DFT results

With TM, we obtain for LiCaLuF6 (P3) a computed E_gap of 7.7 eV.
Calculations on RuTiHf₂ (P4/mmm, no. 123) with DFT-LDA yield a computed E_gap of 0.0 eV.
Calculations on Ga₂In₂YN₅ (Immm, no. 71) (lattice fixed to that of ScIn₂Ga₂N₅) with HSE06 hybrid DFT yield a computed E_gap of 2.1 eV.
With r2SCAN meta-GGA, we obtain for Sc₂SbO₂ (I4/mmm, no. 139) a computed E_gap of 0.0 eV.
Experiment gives ZnS (phase not stated) a band gap of 3.54 eV (bulk). With HSE06@PBE, we obtain for ZnS (P6₃mc, no. 186) a computed E_gap of 3.3 eV.
Calculations on Al₂MgSe₄ (P4̄2m, no. 111) (P4̄2m atomic arrangement) with B1WC yield a computed E_gap of 3.0 eV.
Calculations on MoHf₂Se₆ (C2/m, no. 12) with r2SCAN+rVV10 yield a computed E_gap of 0.0 eV.
Calculations on Pb2KCuS2F2 (P-4m2) (on the lattice of Pb2AgCuS2F2) with HSE12 yield a computed E_gap of 2.7 eV.
Calculations on ordered Hf₀.₂₅Ti₀.₇₅Si (Pmmm, no. 47) with DFT-LDA yield a computed E_gap of 0.0 eV.
Calculations on Cs2PbCl2At2 (I4/mmm) with r2SCAN meta-GGA yield a computed E_gap of 2.7 eV.
Calculations on ReMoNb₂Se₈ (P3m1, no. 156) (lattice fixed to that of Nb₂MoReS₈) with MS0 yield a computed E_gap of 0.0 eV.
With WC, we obtain for InHgAs (C2/m, no. 12) a computed E_gap of 0.0 eV.
Calculations on ZnNiAs (P4/nmm, no. 129) with HSE12s yield a computed E_gap of 0.0 eV.
With HSE06 hybrid DFT, we obtain for FeMoV₂ (Fm3̄m, no. 225) a computed E_gap of 0.0 eV.
Calculations on Mg₄HgSe₂Te₃ (R3m, no. 160) (ε = +1.6% along [112̄0], all other strain components zero) with HSE06 hybrid DFT yield a computed E_gap of 1.5 eV.
Calculations on Sc3CoAg2 (Cmmm) with r2SCAN+rVV10 yield a computed E_gap of 0.0 eV.